Q: What does ωB97M-V//ωB97X-D3(BJ) give for the H⁻ + CF$_3$CH dissociation channel of isolated CF$_3$CH$_2$⁻ (parent molecule: 2,2,2-trifluoroethyl radical) (remark: not checked against measurements)?
A: The dissociation energy at 0 K is 5.52 eV.